According to r2SCAN+rVV10, a •O≡Hf3 center near the interface of a-HfO$_2$ with single-layer MoS$_2$ (a-HfO$_2$ side of interface 2, d = 1.5 Å) (remark: one site in one model; shallow levels aren't counted; the defect moves or rebonds away from this site) has a charge state of lowest formation energy for E$_F$ at the MoS$_2$ monolayer VBM of 1 e and an energetically favored charge state for a Fermi energy at the bottom of the conduction band of single-layer MoS$_2$ of -1 e.
At the r2SCAN+rVV10 level, an S vacancy near the interface of amorphous Al2O3 on monolayer MoS2 (1.5 Å into the monolayer MoS2 from interface 2, at a site bonded to 3 Mo) (remark: one site in one model; shallow levels aren't counted; a nearby site is lower; a lower state of another sort isn't counted; a broken-symmetry spin state) shows a charge state of lowest formation energy for E$_F$ at the MoS$_2$ monolayer VBM of 0.00 e and an energetically favored charge state for a Fermi energy at the bottom of the conduction band of single-layer MoS$_2$ of -1 e.